Simulation summary

nickeline (AsNi), (112̄2) facet, no spin; r2SCAN+rVV10; surface energy 1.3 J/m²
Ag₂AlSc (space group Fm3̄m); r²SCAN; bulk modulus 105 GPa
(111)-oriented OSc₃Zn surface (space group Pm3̄m); r²SCAN; surface energy 1.6 J/m²
TiGeSi (space group Cmcm), (010) surface; RPBE (remark: on (010), O next to Ge and Ti, H to Ti); energy of H2O's fragments side by side in RPBE 0.30 eV
HfZr2C2 (space group Fddd), (012) surface; r²SCAN; surface energy 2.2 J/m²
Al₁₆O₄₈Sb₁₅Sc (space group R3); optB86b-vdW; net moment 0.0 μB per atom
Fe₄Si₇Zr₄ (space group I4/mmm); r²SCAN; calculated band gap 0.0 eV
Al₈Cu₄Th (space group I4/mmm); r2SCAN+rVV10; elongation of the equilibrium shape 1.03; flatness of the equilibrium shape 1; share of the equilibrium shape on its main form of face 28 %; mean surface energy of the equilibrium shape 1.40 J/m²; formation energy of a 5 nm particle -0.132 eV per atom; sphericity of the equilibrium shape 0.96
Co₂Lu₂NP₂ (space group C2/m); r²SCAN; bulk modulus 137 GPa
(001)-oriented SeTaTi surface (space group P4/nmm); vdW-DF-cx; work function 4.1 eV
Ga₂SSi (space group I4̄2d); the study of doping limits (r2SCAN, against HSE06's band edges); n-type doping limit below the conduction-band bottom 0.57 eV; p-type doping limit above the valence-band top 0.46 eV; higher doping limit 0.57 eV
GeRa₄S₈Si (space group Pmc2₁), substitutional potassium impurity at the radium site; r2SCAN+rVV10; room-temperature width of the acceptor's emission band 0.519 eV
Hf₃N₄Zr (space group P6₃/mmc), nickel in an interstitial position; r²SCAN (remark: with one N atom pushed out of its site); volume that one added Ni atom takes up 20.7 Å³
wurtzite AsIn; r2SCAN+rVV10; net moment 0.0 μB per atom
(211)-oriented Al₁₅O₄₈SiY₁₆ surface (space group P1̄); r²SCAN; surface energy 1.6 J/m²
W2Si (space group I4/mcm), slab: large; r²SCAN; adsorption energy of F by r2SCAN -1.732 eV
(110)-oriented K₂SnTe₃ surface (space group Cmce); r²SCAN; surface energy 0.2 J/m²
Y2In (space group P63/mmc), (10-12) surface; r²SCAN; work function 3.5 eV
Zr4Cu2In5 (space group C2/m), (100) surface; r²SCAN (remark: on (100), next to In and Zr); energy of H2's fragments side by side in r2SCAN 0.04 eV
GaHo₃Se₂ (space group Immm); HSE (remark: 4f levels left out); calculated band gap 0.0 eV
BiInSn₄ (space group C2/m); r2SCAN+rVV10; shear modulus 8 GPa; Young's modulus 22 GPa
GdYO2 (space group P63/mmc); r²SCAN; shear modulus 53 GPa; Young's modulus 136 GPa
CoCuS₂ (space group R3m); r2SCAN+rVV10; bulk modulus 129 GPa
NiTi₂ (space group Fd3̄m); r²SCAN; energy of formation -0.3 eV per atom [experimental value: formation enthalpy -83.68 kJ/mol (298 K)]
BiCdSe2Br (space group Pnma); r2SCAN+rVV10; energy of formation -0.7 eV per atom
(102)-oriented BeO₂Zn surface (space group I4̄2d); r2SCAN+rVV10; ionization potential 6.7 eV
Bi₇MnSb₂₄Se₄₈ (space group Cm); r2SCAN+rVV10; volume 28 Å³ per atom
(101̄0)-oriented B₃Re₂ surface (space group P6₃/mmc); the study of adsorption in HSE06+D4 (starting from r2SCAN's structures); adsorption energy of H by HSE06+D4 -1.10 eV; adsorption energy of CO by HSE06+D4 -2.82 eV; adsorption energy of H less that of CO by HSE06+D4 1.72 eV
(011̄20)-oriented Cd₄Te₅Zn surface (space group R3m); band alignment in G0W0 (on r2SCAN's bands); ionisation energy by G0W0 at the most stable face 6.22 eV; electron affinity by G0W0 4.44 eV
Pd₁₃S₂ (space group P1̄); RPBE (remark: on (001)); double layer's capacitance in RPBE 14.3 μF/cm²; potential of zero charge in RPBE 0.11 V
Ba2GeAs2 (space group P21/c); HSE; calculated band gap 0.9 eV
S₄SeZn₅ (space group I4̄); r²SCAN; binding energy of a hydrogen-like donor 34.8 meV; orbital radius of a hydrogen-like donor 23.6 Å; static permittivity that screens a point charge 8.7